| compound | space group | case | theory | remark | result | expt. |
|---|---|---|---|---|---|---|
| Mn5Mg7O12 | P3m1 | - | PBE+U | - | lattice constant a 3.079 Å; lattice parameter c 30.28 Å | - |
| WNbS4 | - | free-standing 2D crystal | DFT (PBEsol) | - | lattice constant a 3.231 Å; b-axis lattice constant 5.609 Å; mean nearest-neighbor separation 2.411 Å; vertical height h between the lowest and highest atoms 3.132 Å; min. Nb–1NN distance 2.437 Å; longest Nb–neighbour distance in the first coordination sphere 2.461 Å | - |
| Sc2InN3 | P-3m1 | (0001)-plane biaxial strain: +0.8% | DFT (PBE) | - | lattice constant a 3.273 Å; lattice parameter c 7.817 Å; calculated density 5.651 g/cc; mean nearest-neighbor separation 2.276 Å; min. Sc–1NN distance 2.257 Å; longest Sc–neighbour distance in the first coordination sphere 2.290 Å | - |
| HfN | P63/mmc | - | DFT (PBEsol) | - | lattice constant a 3.131 Å; lattice parameter c 5.399 Å; calculated density 13.95 g/cc; mean nearest-neighbor separation 2.256 Å; min. Hf–1NN distance 2.256 Å; longest Hf–neighbour distance in the first coordination sphere 2.256 Å | HfN (Fm-3m): density = 13.8 g/cm³ |
| NbWCN | Pm | - | r2SCAN meta-GGA | - | lattice constant a 5.290 Å; b-axis lattice constant 3.029 Å; lattice parameter c 5.985 Å; calculated density 10.84 g/cc; mean nearest-neighbor separation 2.043 Å; conventional unit-cell parameter β 104.8 ° | - |
| Pb2GeSn | P3m1 | at 4 GPa | DFT (PBE) | - | lattice constant a 4.511 Å; lattice parameter c 7.554 Å; calculated density 7.556 g/cc; mean nearest-neighbor separation 2.709 Å | - |
| AlAg | R-3m | - | DFT (PBE) | - | lattice constant a 2.966 Å; lattice parameter c 13.36 Å; calculated density 6.599 g/cc; mean nearest-neighbor separation 2.809 Å; min. Ag–1NN distance 2.809 Å; longest Ag–neighbour distance in the first coordination sphere 2.966 Å | - |
| rutile SnO2 | P42/mnm | (001)-plane biaxial strain: -1% | DFT (PBE) | - | lattice constant a 4.784 Å; lattice parameter c 3.265 Å; calculated density 6.697 g/cc; mean nearest-neighbor separation 2.074 Å; min. Sn–1NN distance 2.074 Å; longest Sn–neighbour distance in the first coordination sphere 2.093 Å | unstrained SnO2 (cassiterite, P42/mnm): a = 4.73, c = 3.18 Å, density = 6.99 g/cm³ (pure material) |
| PdK2Cl4 | P4/mmm | (001)-plane biaxial strain: -0.75% | r2SCAN meta-GGA | - | lattice constant a 7.009 Å; lattice parameter c 4.101 Å; calculated density 2.691 g/cc; mean nearest-neighbor separation 2.574 Å; min. Pd–1NN distance 2.316 Å; longest Pd–neighbour distance in the first coordination sphere 2.316 Å | unstrained PdK2Cl4 (P4/mmm): density = 2.67 g/cm³ (298 K); unstrained PdK2Cl4 (tetragonal, P4/mmm): a = 7.054, c = 4.108 Å |
| MnPbNaF6 | P321 | - | PBE+U | - | lattice constant a 9.876 Å; lattice parameter c 4.950 Å | - |
| HfTiO4 | Pc | - | DFT (PBE) | - | lattice constant a 4.885 Å; b-axis lattice constant 5.377 Å; lattice parameter c 5.044 Å; calculated density 7.306 g/cc; mean nearest-neighbor separation 1.935 Å; conventional unit-cell parameter β 94.90 ° | HfTiO4 (Pbcn): density = 7.21 g/cm³ |
| Nb2TaHfC4 | Cmmm | external pressure of 3 GPa | r2SCAN meta-GGA | - | lattice constant a 6.362 Å; b-axis lattice constant 9.001 Å; lattice parameter c 3.177 Å; calculated density 10.83 g/cc; mean nearest-neighbor separation 2.236 Å; min. Nb–1NN distance 2.248 Å | - |
| Fe2W | P63/mmc | - | DFT (PBE) | doubtful | lattice constant a 4.666 Å; lattice parameter c 7.779 Å; calculated density 13.38 g/cc; mean nearest-neighbor separation 2.445 Å | a = 4.737, c = 7.694 Å (λ, MgZn2 type, annealed at 1000 C, X-ray diffraction) |
| VHf3S8 | P-3m1 | (0001)-plane biaxial strain: +2% | rVV10 | - | lattice constant a 3.670 Å; lattice parameter c 22.80 Å; calculated density 5.263 g/cc; mean nearest-neighbor separation 2.545 Å; min. Hf–1NN distance 2.569 Å; longest Hf–neighbour distance in the first coordination sphere 2.570 Å | - |
| Pt4TiZr3Si4 | Pm | - | r2SCAN meta-GGA | - | lattice constant a 6.570 Å; b-axis lattice constant 3.883 Å; lattice parameter c 7.513 Å; calculated density 10.52 g/cc; mean nearest-neighbor separation 2.546 Å; conventional unit-cell parameter β 90.17 ° | - |
| TaN | P63mc | - | DFT (PBEsol) | - | lattice constant a 3.124 Å; lattice parameter c 6.061 Å; calculated density 12.64 g/cc; mean nearest-neighbor separation 1.968 Å | TaN (phase not stated): density = 14.1 g/cm³ (X-ray density) |